DFT results

At the DFT (PBEsol) level, BiLaO$_{3}$ (space group Pnma, orthorhombic) shows a m$_{h}$* (harmonic average over directions) of 1.226 m₀, a Hill-averaged shear modulus G$_{H}$ of 35.56 GPa, a Hill-averaged Young's modulus of 94.76 GPa, a Poisson's ratio ν$_{H}$ in the Hill approximation of 0.332 and a polycrystalline longitudinal elastic wave velocity v$_{l}$ of 4.255 km s⁻¹.
According to rMS-RPBEl, Cs$_{4}$H$_{2}$FBr (space group Pmmm, orthorhombic) (remark: doubtful) has a m$_{h}$* (harmonic average over directions) of 1.016 m₀.
According to DFT-LDA, ZnRbI$_{3}$ (space group C2/m, monoclinic) (remark: doubtful) has a m$_{h}$* (harmonic average over directions) of 1.097 m₀.
According to DFT (PBEsol), Al$_{2}$SiSe (space group I-42d, tetragonal) has a m$_{h}$* (harmonic average over directions) of 0.557 m₀, a Hill-averaged shear modulus G$_{H}$ of 31.24 GPa, a Hill-averaged Young's modulus of 80.45 GPa, an elastic stiffness c11 of 89.54 GPa and an elastic stiffness c12 of 51.45 GPa.
According to SOGGA, ZrTi2Sn2S10 (space group C2/m) has a m$_{h}$* (harmonic average over directions) of 0.941 m₀.
According to DFT (PBEsol), Sr$_{6}$SeTe$_{5}$ (space group C2/m, monoclinic) has a m$_{h}$* (harmonic average over directions) of 0.341 m₀, a Hill-averaged shear modulus G$_{H}$ of 22.82 GPa, a Hill-averaged Young's modulus of 56.76 GPa, a Poisson's ratio ν$_{H}$ in the Hill approximation of 0.244 and a polycrystalline longitudinal elastic wave velocity v$_{l}$ of 3.700 km s⁻¹.
According to r2SCAN meta-GGA, RbKAsOF$_{5}$ (space group Imm2, orthorhombic) (remark: doubtful) has a m$_{h}$* (harmonic average over directions) of 3.462 m₀.
At the HISS level, MnC2O6 (space group R-3) (remark: doubtful) shows a m$_{h}$* (harmonic average over directions) of 2.141 m₀.
At the SCAN+rVV10 level, WAlLaO$_{6}$ (space group P312, trigonal) (remark: doubtful) shows a m$_{h}$* (harmonic average over directions) of 1.519 m₀.
According to DFT (PBEsol), Sr$_{6}$Te$_{4}$SSe (space group C2/m, monoclinic) has a m$_{h}$* (harmonic average over directions) of 0.367 m₀ and a mixing energy relative to Sr$_{6}$S$_{5}$Se and Sr$_{6}$Te$_{5}$Se in the C2/m structure of 22.09 meV atom⁻¹.
At the r2SCAN meta-GGA level, BiCuO$_{2}$ (space group C2/m, monoclinic) (remark: doubtful) shows a m$_{h}$* (harmonic average over directions) of 2.097 m₀.
According to r2SCAN+rVV10, Mo$_{2}$PbCa$_{3}$O$_{10}$ (space group Pmm2, orthorhombic) (remark: doubtful: two programs disagree under rev-vdW-DF2) has a m$_{h}$* (harmonic average over directions) of 2.203 m₀.
At the r2SCAN meta-GGA level, In2Al2GaP4As (space group Imm2) shows a m$_{h}$* (harmonic average over directions) of 0.343 m₀ and a mixing energy relative to In$_{2}$Al$_{3}$P$_{4}$As and In$_{2}$Ga$_{3}$P$_{4}$As in the Imm2 structure of -3.105 meV atom⁻¹.
According to DFT (PBEsol), GaAlSc$_{6}$Y$_{2}$N$_{10}$ (space group C2, monoclinic) (remark: doubtful: the gap is so narrow that the bands may be inverted) has a m$_{h}$* (harmonic average over directions) of 0.400 m₀.
At the WC level, WZn$_{2}$O$_{4}$ (space group C2/c, monoclinic) shows a m$_{h}$* (harmonic average over directions) of 0.449 m₀.
According to DFT (PBEsol), Ca2Ti2S3O3 (space group Fmm2) (remark: doubtful) has a m$_{h}$* (harmonic average over directions) of 0.419 m₀.
At the r2SCAN meta-GGA level, RbLiCdTe2 (space group I-4m2) shows a m$_{h}$* (harmonic average over directions) of 0.545 m₀, a Hill-averaged shear modulus G$_{H}$ of 10.34 GPa, a Hill-averaged Young's modulus of 26.47 GPa, an elastic stiffness c11 of 46.63 GPa, an elastic stiffness c12 of 6.33 GPa and an elastic stiffness c13 of 10.44 GPa.
According to DFT (PBEsol), Al$_{2}$Sc$_{2}$YN$_{5}$ (space group C2/m, monoclinic) has a m$_{h}$* (harmonic average over directions) of 0.460 m₀.
According to N12, Lu$_{4}$Na$_{4}$SeS$_{7}$ (space group R3m, rhombohedral) has a m$_{h}$* (harmonic average over directions) of 0.532 m₀.
At the HSE06 hybrid DFT level, TaNaN$_{2}$ (space group I-42d, tetragonal) (remark: doubtful) shows a m$_{h}$* (harmonic average over directions) of 1.239 m₀.
According to HSE12, a sheet of InRhF6 (space group C2/m) (3 layers) (remark: doubtful) has a m$_{h}$* (harmonic average over directions) of 4.636 m₀.
At the DFT (PBEsol) level, Sr4SiGeO8 (space group Pc) (remark: doubtful) shows a m$_{h}$* (harmonic average over directions) of 2.730 m₀.
According to r2SCAN+D3(BJ), HfZr2TiS8 (space group Pm) has a m$_{h}$* (harmonic average over directions) of 0.730 m₀.
At the mBJ level, PtAl$_{2}$In$_{6}$O$_{8}$ (space group Fm-3m, cubic) shows a m$_{h}$* (harmonic average over directions) of 1.716 m₀.